First-principles data

We ran ωB97X-D3(BJ) on the gas-phase abstraction reaction of IrF6 with GeH3 to give IrF5 and GeH3F (remark: a ground state's spin is unsure) and found that its q_Hirshfeld(Ir) in product 1 is 0.84 e.